First-principles data

A two-dimensional crystal of In6TeSe3S2 was studied in PBEsol, where its electron affinity χ equals 4.61 eV. The (11-20) surface of HgMgTe2 (R3m) (9.2 Å film) was studied in r2SCAN, where its electron affinity χ equals 3.96 eV. A two-dimensional crystal of indium monosulfide was studied in r2SCAN, where its electron affinity χ equals 4.21 eV. Within PBEsol, chalcopyrite zinc tin phosphide (110) (7.9 Å film) is found to have an electron affinity χ of 4.53 eV. Experimentally, ZnSnP2 (chalcopyrite, I-42d) has an electron affinity of 4.25 eV.